DFT results

r2SCAN+rVV10 gives AsH₃ on F- and NH-terminated β-Si₃N₄(0001) (6.0 and 6.0 per nm², respectively) (0.67 intact molecules per nm²) a shortest adsorbate-surface As(ads)···H(surf) contact (non-bonded) of 2.90 angstrom and a largest adsorption-induced change in As-H bond length of -0.003 angstrom.